Simulation summary

When Ba₂PtZn₆ (space group P-3m1, #164) is calculated with r2SCAN meta-GGA, the electrons per atom (filled shells, Ba 5p) is 6.0, the band centre from the Fermi level (filled shells, Ba 5p) is -13.77 eV, the electrons per atom (filled shells, Pt 5d) is 9.4, the band centre from the Fermi level (filled shells, Pt 5d) is -3.13 eV, the electrons per atom (filled shells, Zn 3d) is 10 and the band centre from the Fermi level (filled shells, Zn 3d) is -7.39 eV.

We ran r2SCAN meta-GGA on Rb₂Pd₃ZrS₆ (space group Fmmm, #69) and found that its electrons per atom (filled shells, Rb 4p) is 6.0, its band centre from the valence band top (filled shells, Rb 4p) is -10.71 eV, its electrons per atom (filled shells, Pd 4d) is 8.9, its band centre from the valence band top (filled shells, Pd 4d) is -2.56 eV, its electrons per atom (filled shells, Zr 4d) is 2.7 and its electrons per atom (filled shells, S 3p) is 4.7.

When Zr₂Zn₂Sn (space group Cmmm, #65) is calculated with r2SCAN meta-GGA, the electrons per atom (filled shells, Zr 4d) is 3.5, the band centre from the Fermi level (filled shells, Zr 4d) is -2.07 eV, the electrons per atom (filled shells, Zn 3d) is 9.9, the band centre from the Fermi level (filled shells, Zn 3d) is -7.69 eV, the electrons per atom (filled shells, Sn 5s) is 1.4 and the band centre from the Fermi level (filled shells, Sn 5s) is -8.39 eV.

When K₃BiAs₆Se₁₂ (space group P-3, #147) is calculated with r²SCAN+rVV10, the electrons per atom (filled shells, K 3p) is 6.0, the band centre from the valence band top (filled shells, K 3p) is -13.51 eV, the electrons per atom (filled shells, Bi 6s) is 2.0, the band centre from the valence band top (filled shells, Bi 6s) is -10.11 eV, the electrons per atom (filled shells, Bi 6p) is 2.3 and the electrons per atom (filled shells, As 4s) is 1.8.